Calculated properties

GaAgGeO4 (I-4) by DFT-r2SCAN -> static dielectric constant 7